Calculated properties

OH-terminated a-MoO₃ (4.1 OH/nm²) as a model for molybdenum native oxide, reaction O-H* + MoCl5 → O-MoCl4* + HCl at a full inhibitor layer of ethanol (bound by EtOH + OH* → C2H5O* + H2O; 3.4 per nm²), less one molecule per cell,, 1.46 nm² cell / HSE06-D3(BJ)//r2SCAN+rVV10 (remark: not checked against measurements; one patch of a glass that a learned potential made) / reaction energy (from the separated reactants to the adsorbed products) -1.01 eV
Ta(NMe2)5 adsorbed on bare Cu(111), coverage 0.67 per nm², intact / r2SCAN+rVV10 / shortest bond from adsorbate H to surface Cu 2.20 Å / largest change in Ta-N bond length on adsorption 0.020 Å / largest change in C-H bond length on adsorption 0.015 Å
gas-phase reaction InHMe2 → InHMe + Me / CCSD(T)//PBE0-D3(BJ) (remark: not checked against measurements) / bond dissociation enthalpy at 298 K 267.1 kJ/mol
bare cubic TaN(100), distorted, surface Ta atom (bonded to H and 5 N; 0.5 Å below the adsorbate-free surface's top heavy atom) beside reacted HBr (split into Br (on Ta) and H (on Ta)), coverage 0.65 per nm² / PBEsol ΔSCF on r2SCAN+rVV10 geometries (remark: its lab check passed, but had no case like this; the thin slab distorts; the surface is metastable, as it has a lower form; the slab is probably too thin, so it may be 0.4 eV off; other products may be lower) / core-level Ta 4f7/2 binding-energy shift (relative to the substrate's own line) -0.33 eV
otherwise hydrogen-covered silicon (001)-(2×1) surface with SB steps in the rebonded configuration, reaction PH2* + H* → PH* + H2(g) (elimination from an adsorbed fragment; the group's H leaves with the other site's H) at two neighbouring rebonded atoms at a step's foot (Si-PH2 and Si-H), 4.73 nm² cell / transition-state theory on rev-vdW-DF2//r2SCAN+rVV10 (remark: not checked against measurements; the saddle may be that of another motion) / log10 of the rate constant of crossing the barrier in s⁻¹ (400 °C) -1.5 / log10 of the rate constant of crossing the barrier in s⁻¹ (600 °C) 2.4 / log10 of the rate constant of crossing the barrier in s⁻¹ (800 °C) 4.9 / log10 of the rate constant of crossing the barrier in s⁻¹ (1000 °C) 6.6
Zr₂Si (zirconium silicide) in I4/mcm, point defect V_Si / r2SCAN + defect scattering theory (remark: not checked against measurements) / residual resistivity in the dilute limit (averaged over directions) 15.4 μΩ cm per at.% / residual resistivity in the dilute limit (along a) 19.2 μΩ cm per at.% / residual resistivity in the dilute limit (along c) 7.84 μΩ cm per at.%
tetragonal Hf₀.₅Zr₀.₅O₂ in P42/nmc with non-compensating O vacancies at 1.56% of the O sites, clamped to the polar phase's (111) plane at 0% biaxial strain, in its own lowest orientation, one quasi-random Hf16Zr16O63 cell / DFT-LDA (remark: not checked against measurements) / calculated band gap (counting any defect levels) 1.23 eV
Be–Ga pair (neutral atoms, isolated), lowest electronic state found, the interaction energy over the bare nuclei's repulsion / scalar-relativistic r2SCAN (remark: not checked against measurements) / screening function (1.4 Å apart) 0.00401 / screening function (1.5 Å apart) 0.00263 / screening function (1.6 Å apart) 0.00159 / screening function (1.8 Å apart) 0.000322 / screening function (2 Å apart) -0.000572 / screening function (2.2 Å apart) -0.00106
polar orthorhombic Hf₀.₅Zr₀.₅O₂ with Ce substituting for 6.25% of the cations, clamped to the polar phase's (001) plane at -1% biaxial strain, in its own lowest orientation, one quasi-random Hf15Zr15Ce2O64 cell / DFT (PBEsol) (remark: not checked against measurements) / shortest edge of the pseudocubic cell 5.011 Å / middle edge of the pseudocubic cell 5.120 Å / longest edge of the pseudocubic cell 5.208 Å
amorphous Ga2O3, O atom (bonded to 3 Ga; 2.99 Å from the defect) at an O vacancy (charge +2; the missing O was bonded to 3 Ga; nearest metals Ga at 2.1 Å, Ga at 2.1 Å, Ga at 2.3 Å, Ga at 2.7 Å and Ga at 3.1 Å) / LAK on r2SCAN geometries (remark: such values missed their lab check; a learned potential made the glass) / quadrupole coupling C_Q of ¹⁷O 3.94 MHz
H interstitial in an amorphous In-Zn mixed oxide (In:Zn = 1:5 by moles of metal), 150-atom sample no. 5, Fermi level at the conduction band minimum, against ½H2 / HISS (remark: a learned potential made the glass; the activation energy is too high, to judge by measurements) / lowest formation energy plus long-range migration barrier (charge +1) 0.55 eV
4H-SiC (P63mc) with Te on 2.08% of the C sites (1.0×10²¹ cm⁻³), periodic array of neutral dopants, site beside 4 Si (hexagonal), at the undoped r2SCAN lattice, site symmetry m, no spin-orbit coupling / HSE06 on r2SCAN geometries (remark: not checked against measurements; another form is close in energy, and other methods may prefer it) / shift of the valence band edge on doping (aligned at the host's cores) 0.115 eV / spectral weight kept by the valence band edge 79 % / share of the valence band edge on Te 12 %
amorphous Si₃N₄, surface groups: 4.3 NH₂/nm² + 4.3 NH/nm², reaction N-H* + HfCp(OMe)3 → N-Hf(C5H5)(OMe)2* + MeOH (HfCp(OMe)3 = (cyclopentadienyl)trimethoxohafnium) at a full inhibitor layer of acetylacetone (enol) (bound by Hacac + NH2* → C5H7O2* + NH3; 3.4 per nm²), less one molecule per cell,, 1.16 nm² cell, gas at 10 Pa / transition-state theory on r2SCAN+rVV10 (remark: not checked against measurements; its edge-sharing tetrahedra may be unusually reactive; one patch of a glass that a learned potential made; the slab has a lower form; with estimated vibrations) / log10 of the net rate per site in s⁻¹, ignoring competing reactions (150 °C) -17.0 / log10 of the net rate per site in s⁻¹, ignoring competing reactions (250 °C) -14.9 / log10 of the net rate per site in s⁻¹, ignoring competing reactions (350 °C) -13.5
gas-phase reaction BEt3 + H2O → BEt2(OH) + C2H6 / CCSD(T)//PBE0-D3(BJ) / reaction enthalpy at 298 K -134.9 kJ/mol
hexagonal Laves phase YOs₂, r2SCAN structure / LAK + Boltzmann transport with a constant mean free path (remark: the same calculation in r2SCAN missed its lab check; a component's sign depends on the scattering that is assumed) / ordinary weak-field Hall coefficient at 295 K (negative if electron-like) (field along a) 0.721 ×10⁻¹⁰ m³/C / ordinary weak-field Hall coefficient at 295 K (negative if electron-like) (field along c) 2.48 ×10⁻¹⁰ m³/C / ordinary weak-field Hall coefficient at 295 K (negative if electron-like) (averaged over directions) 1.31 ×10⁻¹⁰ m³/C
gaseous WOS, name: oxosulfidotungsten / ωB97M-V//ωB97X-D3(BJ) (remark: a ground state's spin is unsure; spin-contaminated) / electronic energy of the triplet relative to the singlet 0.03 eV
ZrO₂:(Lu,Nb) in the polar Pca2₁ phase, on 6.25% and 6.25% of cation sites respectively, stress-free, one quasi-random Zr28Lu2Nb2O64 cell / r2SCAN+rVV10 (remark: not checked against measurements) / Hill bulk modulus 205 GPa / Hill shear modulus 107 GPa
OH-terminated amorphous TiO₂ (4.1 OH nm⁻²), pyridine adsorbed, 1.46 nm² cell / rev-vdW-DF2//r2SCAN+rVV10 (remark: not checked against measurements; one patch of a glass that a learned potential made) / molecular adsorption energy (negative if bound) -1.22 eV
SiH3(NMe2) adsorbed on hydroxylated monoclinic ZrO2(-111), with 4.5 bridging OH per nm², coverage 0.75 per nm², intact / RPBE-D3//r2SCAN+rVV10 (remark: not checked against measurements; a bond of the surface opens) / adsorption energy (negative if bound) -1.43 eV
intermediate in the gas-phase ligand-exchange reaction Ta(CH₃)₃Cl₂ + AlH₃ → TaH(CH₃)₃Cl + AlH₂Cl, singlet, with both the old and the new bonds / PW6B95-D3(BJ)//ωB97X-D3(BJ) (remark: not checked against measurements) / enthalpy at 298 K relative to the separated reactants -93.2 kJ/mol
low quartz (SiO₂), nearest-neighbor P_Si–C_Si pair, charge 0, spin 1/2, about C1 symmetry, nucleus: P with 4 O at 1.45 to 1.58 Å, part of the defect, 4.01 Å from the atom with the most spin / PBEsol on HSE06 geometries (remark: this charge is never the stable one) / net spin on the atom (in its Voronoi cell) 0.000 electrons
Cd dissolved interstitially in a-SiCN:H with 39% H, charge 0, mean over cells / r2SCAN meta-GGA (remark: not checked against measurements; the glass is a bond-switching model) / barrier to migrate 10 Å from its lowest site 0.95 eV
OH-terminated amorphous HfO₂ (6.7 OH nm⁻²), reaction O-H* + HfCp2Cl2 → O-Hf(C5H5)Cl2* + CpH (HfCp2Cl2 = dichlorobis(cyclopentadienyl)hafnium) at a full inhibitor layer of butanethiol (bound by BuSH + OH* → C4H9S* + H2O; 3.3 per nm²), 1.19 nm² cell, gas at 10 Pa / transition-state theory on r2SCAN+rVV10 (remark: not checked against measurements; a surface atom is drawn up, over an unknown barrier; from a constrained structure, not a true saddle; one patch of a glass that a learned potential made; with estimated vibrations) / log10 of the net rate per site in s⁻¹, ignoring competing reactions (150 °C) -20.4 / log10 of the net rate per site in s⁻¹, ignoring competing reactions (250 °C) -16.9 / log10 of the net rate per site in s⁻¹, ignoring competing reactions (350 °C) -14.5
monoclinic P21/c HfO₂ with 6.25% cation-site Sc doping and 1.56% of O sites vacant for charge compensation, clamped to the polar phase's (111) plane at -2% biaxial strain, in its own lowest orientation, one quasi-random Hf30Sc2O63 cell / r2SCAN+rVV10 (remark: the monoclinic phase is strongly distorted) / mean Born effective charge of Sc 3.93 e / mean Born effective charge of Hf 5.14 e / mean Born effective charge of O -2.57 e